Relaxed structures from a DFT study of Si on As's site at the As core of the 30° Shockley partial in AlAs (F-43m)

They can include metastable forms and reference structures, such as a clean host or a free molecule. Learned potentials proposed many of the starting structures, and made any amorphous part.

The defect in the dipole's cell (Al288As287Si, charge +1), relaxed in r2SCAN:
576
Lattice="21.4726 -19.6914 0.9582 20.3661 19.6914 -0.876 0 0 16.0645" pbc="T T T"
As 12.513 9.413 -0.373
Al 14.848 10.224 -0.257
Al 28.767 10.246 -0.312
As 17.218 6.142 -0.202
As 24.183 6.135 -0.167
Al 19.539 6.953 -0.168
Al 26.488 6.96 -0.22
As 19.514 9.411 -0.187
As 26.464 9.409 -0.23
Al 21.833 10.226 -0.18
As 14.875 12.694 -0.239
As 21.836 12.684 -0.15
Al 17.211 13.506 -0.163
Al 24.151 13.505 -0.177
As 21.942 2.856 -0.082
Al 17.281 3.685 -0.132
Al 24.244 3.682 -0.103
As 17.273 15.97 -0.082
As 24.177 15.96 -0.105
Al 19.612 16.805 -0.054
Al 15.235 0.411 0.04
Al 22.066 0.401 0.045
As 13.002 -0.452 0.127
Al 19.897 -2.87 0.172
Al 26.905 -2.874 0.243
Al 12.996 -2.91 0.281
As 29.339 -6.961 0.391
As 31.686 -3.61 0.389
Al 10.748 -6.297 0.458
Al 31.666 -6.108 0.483
As 10.773 -3.903 0.473
As 8.404 -7.013 0.594
Al 6.117 -2.887 0.72
Al 34.045 -2.859 0.805
As 6.148 -0.422 0.85
Al 3.918 0.436 0.943
As 41.261 -0.421 1.045
Al 38.969 0.417 1.099
As 34.246 -0.395 1.166
As 4.237 2.882 1.202
Al 6.605 3.672 1.281
As 6.654 6.141 1.374
Al 34.576 3.78 1.463
As 34.593 6.216 1.505
Al 9.001 6.923 1.557
Al 11.345 10.25 1.613
Si 9.588 -0.605 1.743
As 11.453 2.82 1.665
As 32.258 3.044 1.666
As 13.712 6.143 1.712
Al 29.948 7.019 1.662
As 29.941 9.456 1.677
Al 13.758 3.68 1.786
Al 27.699 3.703 1.847
As 20.705 6.133 1.849
As 27.659 6.154 1.781
Al 16.038 6.956 1.792
Al 23.018 6.95 1.841
As 16.023 9.419 1.764
As 22.989 9.404 1.825
Al 18.35 10.23 1.818
Al 25.302 10.222 1.786
As 18.365 12.692 1.848
As 25.295 12.67 1.814
As 18.458 2.861 1.899
As 25.412 2.859 1.91
Al 20.77 3.677 1.914
Al 20.691 13.511 1.867
As 20.741 15.971 1.947
Al 23.066 16.805 1.927
As 30.122 -0.426 2.03
Al 25.554 0.407 2.033
As 16.311 -0.413 2.107
As 23.258 -0.423 2.056
Al 11.735 0.374 2.056
Al 18.608 0.408 2.065
Al 32.265 0.674 2.107
As 18.76 -16.815 2.19
Al 21.084 -15.984 2.158
As 21.146 -13.525 2.241
As 21.081 -3.691 2.187
Al 16.43 -2.868 2.214
Al 23.394 -2.878 2.195
Al 16.541 -12.675 2.3
Al 23.474 -12.709 2.253
As 16.535 -10.226 2.328
As 23.493 -10.246 2.284
Al 18.85 -9.414 2.284
Al 25.822 -9.437 2.33
As 18.824 -6.96 2.269
As 25.813 -6.971 2.304
Al 14.177 -6.153 2.349
Al 21.14 -6.147 2.255
As 14.134 -3.7 2.308
As 28.102 -3.691 2.289
Al 30.429 -2.867 2.34
Al 28.14 -6.159 2.376
Al 9.559 -2.944 2.39
As 30.495 -10.285 2.473
Al 11.896 -9.44 2.462
As 11.88 -7.001 2.493
As 32.838 -6.956 2.52
Al 7.236 -6.202 2.614
Al 35.183 -6.176 2.719
As 7.258 -3.771 2.671
Al 7.573 0.394 2.728
As 35.24 -3.706 2.797
Al 37.599 -2.896 2.893
As 2.835 -0.421 2.963
Al 0.549 0.419 3.015
As 37.816 -0.436 3.091
Al 35.547 0.411 3.154
As 7.805 2.83 3.281
As 35.683 2.874 3.426
Al 33.438 7.013 3.534
Al 10.178 3.58 3.592
As 10.182 6.072 3.594
As 12.513 9.413 3.645
Al 31.105 3.849 3.685
As 31.106 6.267 3.666
Al 12.509 6.932 3.696
Al 28.779 10.25 3.703
As 14.945 2.856 3.833
As 28.867 2.878 3.849
As 17.211 6.134 3.815
As 24.19 6.137 3.848
Al 19.534 6.95 3.849
Al 26.494 6.969 3.794
As 19.514 9.41 3.829
As 26.471 9.419 3.785
Al 14.846 10.227 3.761
Al 21.834 10.23 3.836
As 14.869 12.698 3.782
Al 24.165 13.515 3.835
As 21.948 2.858 3.932
Al 17.27 3.674 3.888
Al 24.247 3.683 3.912
As 21.846 12.69 3.865
Al 17.205 13.505 3.858
As 17.259 15.969 3.944
As 24.219 15.977 3.909
Al 28.958 0.417 4.028
Al 19.596 16.801 3.966
As 19.804 -0.418 4.067
As 26.686 -0.429 4.075
Al 15.085 0.405 4.085
Al 22.098 0.404 4.055
As 22.221 -16.811 4.161
Al 17.627 -15.977 4.216
Al 24.56 -15.988 4.174
As 17.609 -3.694 4.216
As 24.576 -3.699 4.225
Al 19.913 -2.873 4.188
As 12.766 -0.425 4.191
As 17.676 -13.519 4.292
As 24.628 -13.525 4.264
Al 19.996 -12.699 4.257
Al 26.965 -12.716 4.33
As 20.005 -10.24 4.289
Al 15.379 -9.417 4.348
Al 22.327 -9.426 4.288
As 15.355 -6.969 4.34
As 22.308 -6.967 4.271
Al 24.631 -6.159 4.298
Al 17.662 -6.147 4.279
Al 12.946 -2.875 4.304
Al 26.894 -2.881 4.264
As 13.072 -10.246 4.438
As 26.994 -10.248 4.35
As 29.341 -6.958 4.407
As 31.699 -3.615 4.403
Al 29.33 -9.44 4.457
Al 10.691 -6.137 4.487
Al 31.67 -6.113 4.498
As 10.64 -3.666 4.491
As 8.397 -6.996 4.608
Al 6.181 -2.892 4.708
Al 34.07 -2.885 4.801
As 6.424 -0.425 4.801
Al 4.099 0.41 4.936
As 41.209 -0.425 5.079
Al 38.926 0.42 5.14
Al 32.233 0.675 5.091
As 34.374 -0.436 5.154
As 4.265 2.87 5.211
Al 6.616 3.681 5.27
As 6.661 6.146 5.385
Al 34.588 3.776 5.455
As 34.596 6.212 5.521
As 32.28 3.024 5.65
Al 9.005 6.926 5.565
Al 11.346 10.252 5.629
As 11.393 2.784 5.7
As 13.693 6.115 5.731
Al 29.946 7.024 5.696
As 29.94 9.459 5.7
Al 13.734 3.645 5.809
Al 27.695 3.706 5.845
As 27.657 6.157 5.798
Al 16.026 6.939 5.807
As 16.017 9.405 5.779
As 22.991 9.406 5.84
Al 18.346 10.222 5.833
Al 25.304 10.222 5.802
As 25.295 12.673 5.834
As 18.463 2.861 5.912
As 25.409 2.86 5.927
Al 20.774 3.679 5.928
As 20.708 6.134 5.863
Al 23.02 6.952 5.855
As 18.366 12.684 5.861
Al 20.691 13.508 5.879
Al 23.069 16.809 5.929
As 30.24 -0.386 6.02
Al 18.627 0.408 6.05
As 20.745 15.969 5.955
As 16.337 -0.421 6.062
As 23.246 -0.424 6.089
Al 25.538 0.407 6.072
As 18.75 -16.813 6.211
Al 21.076 -15.982 6.178
As 21.08 -3.692 6.21
Al 16.438 -2.876 6.213
Al 23.392 -2.879 6.216
As 21.143 -13.522 6.258
Al 16.543 -12.675 6.316
Al 23.47 -12.701 6.27
As 16.535 -10.226 6.349
As 23.493 -10.24 6.3
Al 18.851 -9.415 6.303
Al 25.823 -9.431 6.348
As 18.824 -6.96 6.291
As 25.818 -6.965 6.32
Al 14.186 -6.165 6.35
Al 21.139 -6.149 6.274
As 14.143 -3.714 6.284
As 28.118 -3.678 6.301
Al 30.445 -2.839 6.343
Al 11.666 0.382 6.262
Al 11.896 -9.446 6.446
As 11.885 -7.009 6.441
Al 28.147 -6.15 6.392
As 30.496 -10.283 6.487
As 32.837 -6.953 6.539
Al 7.239 -6.211 6.637
Al 9.546 -3.016 6.62
Al 35.178 -6.167 6.742
As 7.233 -3.768 6.716
As 35.226 -3.692 6.831
Al 37.583 -2.885 6.917
As 2.862 -0.415 6.911
Al 7.362 0.428 6.942
Al 0.572 0.42 6.989
As 37.743 -0.419 7.133
As 9.542 -0.609 7.249
Al 35.462 0.464 7.224
As 7.777 2.852 7.302
As 35.666 2.906 7.452
Al 33.434 7.019 7.549
Al 10.165 3.596 7.634
As 10.172 6.08 7.611
Al 31.106 3.77 7.684
As 31.121 6.211 7.677
Al 12.505 6.931 7.713
As 12.512 9.411 7.659
Al 28.768 10.244 7.72
As 14.965 2.856 7.847
As 17.215 6.14 7.83
Al 26.488 6.961 7.812
As 19.513 9.41 7.846
As 26.464 9.41 7.802
Al 14.847 10.223 7.775
As 14.874 12.693 7.793
As 28.851 2.893 7.859
Al 17.281 3.683 7.899
Al 24.245 3.682 7.929
As 24.184 6.135 7.866
Al 19.538 6.951 7.864
Al 21.833 10.226 7.852
As 21.835 12.683 7.882
Al 17.21 13.505 7.87
Al 24.151 13.502 7.853
As 24.172 15.959 7.926
Al 29.031 0.457 7.997
As 21.943 2.856 7.951
As 17.272 15.97 7.951
Al 19.611 16.804 7.978
As 19.767 -0.416 8.091
As 26.748 -0.418 8.077
Al 15.239 0.412 8.075
Al 22.069 0.401 8.078
As 22.23 -16.811 8.17
Al 17.623 -15.974 8.237
Al 24.567 -15.988 8.179
As 17.594 -3.689 8.236
As 24.586 -3.693 8.24
Al 19.901 -2.871 8.205
As 12.994 -0.462 8.161
As 17.675 -13.518 8.31
As 24.63 -13.526 8.273
Al 19.995 -12.698 8.275
Al 26.968 -12.721 8.345
As 20.008 -10.24 8.306
Al 22.329 -9.425 8.306
As 22.314 -6.965 8.287
Al 24.636 -6.154 8.314
Al 17.653 -6.145 8.297
Al 13.018 -2.924 8.312
Al 26.905 -2.874 8.276
As 26.995 -10.251 8.367
Al 15.369 -9.415 8.366
As 15.341 -6.964 8.36
As 29.339 -6.96 8.424
As 31.686 -3.61 8.421
As 13.053 -10.227 8.455
Al 29.33 -9.443 8.473
Al 10.747 -6.303 8.494
Al 31.666 -6.108 8.516
As 10.78 -3.895 8.501
As 8.403 -7.011 8.624
Al 6.11 -2.901 8.738
Al 34.045 -2.859 8.837
As 6.15 -0.429 8.876
Al 3.912 0.439 8.981
As 41.259 -0.421 9.077
Al 38.967 0.418 9.131
As 34.246 -0.395 9.198
As 4.237 2.884 9.235
Al 6.603 3.676 9.306
As 6.654 6.141 9.409
Al 34.576 3.779 9.495
As 34.594 6.214 9.536
Al 9.001 6.922 9.59
Al 11.345 10.248 9.645
As 11.438 2.813 9.699
As 32.258 3.043 9.698
As 13.705 6.134 9.744
Al 29.949 7.019 9.694
As 29.941 9.458 9.71
As 9.595 -0.617 9.782
Al 13.76 3.671 9.82
As 27.66 6.155 9.813
Al 16.035 6.95 9.824
As 16.02 9.413 9.796
Al 25.305 10.226 9.819
As 25.3 12.679 9.846
As 18.458 2.861 9.931
As 25.413 2.86 9.942
Al 20.771 3.678 9.946
Al 27.7 3.704 9.879
As 20.706 6.134 9.881
Al 23.019 6.953 9.873
As 22.992 9.408 9.857
Al 18.348 10.226 9.851
As 18.364 12.689 9.88
Al 20.69 13.509 9.9
As 20.739 15.97 9.98
Al 23.064 16.804 9.962
As 16.31 -0.415 10.14
As 23.261 -0.423 10.089
As 30.122 -0.426 10.062
Al 11.787 0.396 10.091
Al 18.61 0.408 10.097
Al 25.556 0.407 10.065
Al 32.264 0.674 10.138
As 18.76 -16.815 10.223
Al 21.083 -15.984 10.191
As 21.083 -3.691 10.22
Al 16.438 -2.871 10.246
Al 23.396 -2.878 10.228
As 21.145 -13.525 10.274
Al 16.542 -12.676 10.332
Al 23.473 -12.708 10.286
As 23.493 -10.246 10.317
Al 18.851 -9.415 10.316
As 18.826 -6.961 10.302
As 25.813 -6.971 10.337
Al 21.141 -6.148 10.287
As 14.142 -3.705 10.341
As 28.102 -3.691 10.321
As 16.536 -10.227 10.361
Al 25.821 -9.435 10.364
Al 14.183 -6.16 10.382
Al 28.14 -6.159 10.409
Al 9.57 -3.017 10.431
Al 30.428 -2.867 10.373
As 30.494 -10.286 10.506
Al 11.897 -9.442 10.493
As 11.883 -7.001 10.526
As 32.838 -6.957 10.552
Al 7.244 -6.201 10.646
As 7.256 -3.754 10.701
Al 35.182 -6.176 10.751
As 35.239 -3.706 10.829
Al 7.496 0.407 10.77
Al 37.597 -2.896 10.925
As 2.83 -0.423 10.995
Al 0.544 0.42 11.047
As 37.814 -0.436 11.123
Al 35.545 0.411 11.186
As 7.82 2.819 11.302
As 35.682 2.874 11.458
Al 10.193 3.58 11.648
As 10.181 6.069 11.627
Al 33.439 7.011 11.565
Al 31.105 3.849 11.717
As 31.106 6.267 11.699
Al 12.509 6.929 11.731
As 12.512 9.41 11.677
Al 28.78 10.253 11.735
As 17.21 6.133 11.848
Al 26.495 6.97 11.826
As 26.472 9.421 11.817
Al 14.845 10.225 11.794
As 14.868 12.696 11.814
As 14.943 2.854 11.868
As 28.867 2.878 11.881
Al 17.271 3.673 11.92
Al 24.248 3.684 11.943
As 24.191 6.139 11.88
Al 19.533 6.949 11.881
As 19.514 9.409 11.861
Al 21.835 10.229 11.868
As 21.847 12.69 11.897
Al 17.204 13.504 11.89
Al 24.166 13.514 11.871
As 24.219 15.975 11.941
As 21.948 2.858 11.964
As 17.258 15.968 11.976
Al 19.595 16.8 11.999
As 19.805 -0.418 12.097
As 26.687 -0.428 12.108
Al 15.079 0.404 12.114
Al 22.099 0.405 12.087
Al 28.958 0.417 12.061
As 22.221 -16.811 12.193
Al 17.626 -15.977 12.248
Al 24.559 -15.987 12.209
Al 19.914 -2.873 12.22
As 12.747 -0.427 12.227
As 17.675 -13.519 12.325
As 24.627 -13.526 12.297
Al 19.995 -12.698 12.29
As 20.004 -10.24 12.322
Al 22.326 -9.426 12.321
As 22.308 -6.967 12.304
Al 24.63 -6.158 12.331
Al 17.664 -6.148 12.312
As 17.61 -3.694 12.25
As 24.576 -3.699 12.258
Al 12.954 -2.881 12.334
Al 26.894 -2.881 12.297
Al 26.964 -12.719 12.366
As 26.994 -10.25 12.384
Al 15.38 -9.419 12.381
As 15.357 -6.971 12.374
As 29.34 -6.959 12.44
As 31.699 -3.615 12.435
As 13.073 -10.248 12.468
Al 29.329 -9.441 12.49
Al 10.693 -6.139 12.52
Al 31.67 -6.113 12.531
As 10.645 -3.658 12.536
As 8.398 -6.991 12.643
Al 6.18 -2.895 12.758
Al 34.069 -2.885 12.833
As 6.42 -0.431 12.845
Al 4.09 0.409 12.967
As 41.205 -0.425 13.11
Al 32.233 0.675 13.124
As 34.374 -0.437 13.186
Al 38.923 0.42 13.171
As 4.266 2.867 13.243
Al 6.623 3.662 13.315
As 6.664 6.132 13.413
Al 34.588 3.776 13.487
As 34.596 6.213 13.554
Al 9.006 6.923 13.602
As 11.398 2.781 13.741
As 32.28 3.023 13.682
Al 29.945 7.024 13.728
As 29.94 9.46 13.732
Al 11.345 10.251 13.662
Al 13.735 3.645 13.848
As 13.694 6.115 13.765
As 27.656 6.157 13.83
Al 16.026 6.94 13.841
As 16.018 9.405 13.811
Al 25.305 10.225 13.835
As 18.464 2.862 13.944
Al 27.694 3.706 13.877
As 20.708 6.135 13.895
Al 23.021 6.953 13.887
As 22.992 9.407 13.873
Al 18.347 10.222 13.866
As 18.366 12.684 13.893
As 25.298 12.675 13.868
Al 20.691 13.508 13.912
As 25.409 2.86 13.959
Al 20.774 3.679 13.96
As 20.745 15.969 13.986
Al 23.07 16.808 13.965
As 16.334 -0.42 14.089
As 23.246 -0.424 14.121
As 30.24 -0.386 14.052
Al 18.624 0.408 14.077
Al 25.538 0.407 14.104
As 18.75 -16.813 14.244
Al 21.075 -15.981 14.211
As 21.079 -3.692 14.244
Al 16.434 -2.875 14.245
Al 23.392 -2.879 14.248
As 21.142 -13.522 14.291
Al 16.543 -12.675 14.349
Al 23.469 -12.701 14.304
As 23.493 -10.24 14.332
Al 18.851 -9.414 14.336
As 18.823 -6.96 14.324
Al 21.139 -6.148 14.307
As 14.139 -3.71 14.321
As 28.118 -3.679 14.334
Al 11.632 0.37 14.314
As 16.535 -10.226 14.383
Al 25.823 -9.431 14.381
As 25.818 -6.965 14.353
Al 14.184 -6.161 14.381
Al 28.147 -6.15 14.424
Al 30.445 -2.839 14.375
As 30.496 -10.286 14.519
Al 11.897 -9.447 14.475
As 11.886 -7.011 14.47
As 32.836 -6.954 14.571
Al 7.241 -6.202 14.676
Al 9.548 -2.975 14.675
Al 35.178 -6.168 14.774
As 7.241 -3.761 14.758
As 35.225 -3.693 14.863
Al 37.583 -2.885 14.949
As 2.857 -0.416 14.94
Al 0.569 0.42 15.018
Al 7.395 0.411 14.989
As 37.743 -0.419 15.166
As 9.557 -0.599 15.32
Al 35.462 0.465 15.256
As 7.784 2.845 15.342
As 35.665 2.907 15.484
As 10.174 6.081 15.644
Al 33.433 7.021 15.581
Al 10.172 3.594 15.68
Al 31.105 3.771 15.716
As 31.12 6.211 15.708
Al 12.506 6.933 15.747
As 14.968 2.858 15.881
As 28.85 2.893 15.891
Al 29.031 0.457 16.03
As 19.763 -0.415 16.121
As 26.748 -0.418 16.11
As 22.23 -16.812 16.201
Al 24.568 -15.989 16.214
Al 17.622 -15.974 16.27
As 17.675 -13.517 16.343
As 24.631 -13.527 16.304
Al 19.995 -12.698 16.308
As 20.008 -10.24 16.338
Al 22.329 -9.425 16.339
As 22.313 -6.965 16.32
Al 24.635 -6.154 16.346
Al 17.65 -6.142 16.329
As 17.589 -3.687 16.268
As 24.586 -3.693 16.272
Al 26.971 -12.727 16.375
As 26.996 -10.255 16.397
Al 15.367 -9.412 16.398
As 15.338 -6.961 16.393
As 13.052 -10.225 16.486
Al 29.33 -9.444 16.505
